Simulation summary

Formula; System; Theory; Remark; Result
bare monoclinic HfO2(-111) slab; one impact of a neutral 50 eV Xe atom, incident along the normal, on a line that passes 0.80 Å from O 1.2 Å below the top and 1.59 Å from Hf 1.2 Å below the top, slab at 0 K, at the moment of the greatest force on the projectile; r2SCAN; "not checked against measurements; one trajectory, not a mean"; potential energy change ΔE_pot from the resting slab and far-off projectile 19.58 eV
amorphous Ga-Zn oxide (Ga:Zn = 5:1); "O atom (bonded to 2 Ga and 1 Zn; 3.19 Å from the defect) at interstitial H (charge -1; as H on metal; nearest metals Ga at 1.7 Å, Ga at 1.8 Å, Ga at 2.8 Å, Ga at 3.0 Å and Ga at 3.6 Å)"; HSE06 on r²SCAN geometries; "such values missed their lab check; a learned potential made the glass; usually not the lowest form at this charge; includes a lasting rearrangement of the glass"; C_Q(¹⁷O) 5.28 MHz
heavily doped GaP (F-43m) with 3.12% substitution of Ga by Be ([Be] = 7.7×10²⁰ cm⁻³); periodic array of neutral dopants, at the undoped r2SCAN lattice, no spin-orbit coupling; TASK on r²SCAN geometries; not checked against measurements; "change in VBM energy due to doping, with the host atom cores as reference 0.066 eV; Bloch spectral weight of the VB edge 99 %; Be contribution to the valence band maximum 0.5 %; change in CBM energy due to doping, with the host atom cores as reference 0.060 eV; unfolded weight at the conduction band edge Ec 98 %; percentage contribution of beryllium to the conduction band minimum (CBM) 0.4 %"
amorphous Ga2O3; "O atom (bonded to 3 Ga; 3.39 Å from the defect) at interstitial H (charge -1; as a hydroxyl; nearest metals Ga at 2.4 Å, Ga at 2.5 Å, Ga at 2.7 Å, Ga at 2.7 Å and Ga at 2.8 Å)"; LAK on r²SCAN geometries; "such values missed their lab check; a learned potential made the glass; metals trap two of the electrons"; C_Q(¹⁷O) 3.71 MHz